An ordered monolayer of the sulfonic acid C18H38O3S (R-SO3H → RSO3* + ½ H2, R = octadecyl) on bare Co(0001) (3.81 molecules per nm², 1 per cell) was studied in optB88-vdW on rev-vdW-DF2 geometries (remark: not checked against measurements; uncertain by about 0.2 μB), where its change in spin moment of the ferromagnetic slab upon adsorption equals 0.0 μB per molecule.
a dangling bond of Si3≡Si• type near the Si(001)/SiO2 interface (model 3) (0.8 Å into the Si from interface 2, total charge -1, reaction: Si-H + H in a bond of the channel → bare Si + H2) was studied in r²SCAN (remark: one path at one site in one model; the bonds that change differ from those named; the reactants have a lower arrangement; the products have a lower arrangement; the same calculation in HSE06 missed its lab check), where its reaction energy equals 0.38 eV.
Within scalar-relativistic LDA, an isolated pair of neutral N and Si atoms (lowest electronic state found, relative to the separate atoms) (remark: not checked against measurements; the basis may hold a barely bound electron too tightly) is found to have an interaction potential at an internuclear distance of 0.15 Å of 3880.7 eV.
Within HSE06 (relaxed in HSE06), one added water molecule (whole or as two hydroxyls) in amorphous InGaZnO4 (Fermi level at the conduction band minimum, against water vapour) (remark: a learned potential made the glass; not checked against measurements, and a related check on crystals missed; without dispersion) is found to have a standard deviation over sites beside voids of the formation energy (charge 0, as two hydroxyls) of 0.31 eV and a standard deviation over sites beside voids of the formation energy (charge 0, as a whole molecule) of 0.22 eV.
planar-constrained hexagonal h-AlN with 33.3% of the cations replaced by Gd (pinned to the wurtzite polymorph's (0001) surface mesh, biaxial in-plane strain of -2%, cation disorder from a single Al32Gd16N48 SQS) was studied in r²SCAN+rVV10, where its effective CN of Al equals 3.4, its average bond length of Al equals 1.830 angstrom, its effective CN of Gd equals 3.9, its average bond length of Gd equals 2.219 angstrom, its effective CN of N equals 2.7 and its average bond length of N equals 1.856 angstrom.
the reaction TiCpCl3* → Ti(cyclo[CCHCHCHCH])Cl3* + H* on Si-terminated TiSi(210) (axes b < c < a) was studied in rev-vdW-DF2 (remark: this method puts whole depositions too far uphill; a bond is so stretched that an adsorbate may be little more than its pieces), where its reaction energy with each species adsorbed separately equals -0.32 eV.
Within RPBE//r²SCAN+rVV10, the reaction H* + H* → H2(g) (recombinative desorption) at neighbouring atoms of two dimers in one row (Si-H and Si-H) on otherwise bare Si(001)-(2×1) strained +1.5% in plane (surface supercell of 2.44 nm²) (remark: not checked against measurements; a bare dimer is flat rather than buckled in some state; on this stretched face a flat dimer may be lower) is found to have an E_rxn to fully separated products of 1.46 eV, a ΔE(ads. products), pre-desorption reaction energy of 1.86 eV and a product desorption energy of -0.40 eV.
Si2H6 adsorbed on dried a-SiO2 with strained, exposed Si sites and 1.4 free OH/nm² (supercell area of 1.45 nm²) was studied in HSE06-D3(BJ)//r²SCAN+rVV10 (remark: not checked against measurements; a lower, reacted state exists; one patch of a glass that a learned potential made; the slab has a lower form), where its non-dissociative adsorption energy (negative if bound) equals -0.66 eV.
Within r²SCAN-D4//ωB97X-D3(BJ), the gas-phase dissociative ionization e⁻ + RhF4 → RhF3⁺ + F + 2 e⁻ (remark: not checked against measurements; a ground state's spin is unsure) is found to have a thermochemical threshold at 0 K of 14.62 eV.
the reaction CNH* → CN* + H* on C49-TiSi2(021) was studied in non-spin-polarized r²SCAN+rVV10//rev-vdW-DF2 in VASP (remark: the same calculation in rev-vdW-DF2 missed its lab check; these minima needn't be the lowest), where its forward activation energy from the local minimum immediately preceding the transition state equals 0.060 eV and its ETS − E(local minimum just after the TS) equals 0.711 eV.
perovskite SrTiO3 with 1 Ga for Ti and 1 interstitial H in 4 formula units (lowest arrangement found, stress-free, space group Pm, pseudocubic axes a ≤ b ≤ c, single domain at 0 K and fixed strain) was studied in PBEsol (remark: the same calculation in r2SCAN+rVV10 missed its lab check; a very soft mode makes the permittivity uncertain along one axis; functionals disagree over twofold along one direction; the cell is polar, so this may be a frozen ferroelectric's response; omits the quantum motion that keeps real SrTiO3 non-polar), where its average static permittivity ⟨εs⟩ equals 154, its a-axis static dielectric constant equals 64.3, its static dielectric tensor component εbb equals 325 and its static dielectric constant along c equals 74.1.
the SiCl3(CH2CH2CH3)···Si(O)(OSiH3)3 reactant complex on the gas-phase pathway to SiCl3(CH2CH2CH2) + Si(OH)(OSiH3)3 (doublet; second reactant: a molecular model of a non-bridging oxygen, which is an Si-O radical; surface modeled: silica) was studied in ωB97M-V//ωB97X-D3(BJ) (remark: not checked against measurements), where its enthalpy minus the summed enthalpies of the isolated reactants, all at 298 K equals -26.8 kJ mol⁻¹.
Within HSE06, the Cu interstitial in baddeleyite-type hafnia (charge 0, spin 1/2, about C1 symmetry, nucleus: Cu with 4 O at 1.95 to 2.37 Å and 4 Hf at 2.57 to 2.74 Å, part of the defect and with the most spin) (remark: not checked against measurements; this charge is never the stable one) is found to have a CQ(⁶³Cu) of -43.4 MHz and a quadrupole asymmetry parameter of 0.23.
the clean β-Si3N4(0001) surface was studied in PBEsol ΔSCF on r²SCAN+rVV10 geometries (remark: its lab check passed, but had no case like this; the surface is metastable, as it has a lower form), where its vacuum-referenced Si 2p3/2 XPS binding energy of the interior component at a depth of roughly 3 Å (calibrated to a single measured peak) equals 106.73 eV and its vacuum-referenced N 1s XPS binding energy of the interior component at a depth of roughly 3 Å (calibrated to a single measured peak) equals 402.81 eV.
Within r²SCAN+rVV10//rev-vdW-DF2, bond scission in MoF6* giving MoF5* + F* on Si-terminated tetragonal MoSi2(112) after adsorption of an additional 16.9 Si atoms nm⁻² (A = 1.24 nm²) (remark: the same calculation in rev-vdW-DF2 missed its lab check on clean surfaces' barriers; the surface itself rearranges; the layer rearranges into a lower form than its reference; an adsorbed state may be short-lived; a ligand has nearly left the adsorbed molecule; the layer has a lower arrangement that the search missed; counts from the reactant's rearranged layer; only an estimate, as no saddle converged; further bonds break past the saddle) is found to have an Ea,rev (from separately adsorbed products) of 0.51 eV.
gaseous Hdmamp⁺ (doublet, cation of: 1-dimethylamino-2-methyl-2-propanol) was studied in ωB97X-D3(BJ), where its zero-point energy correction equals 5.714 eV.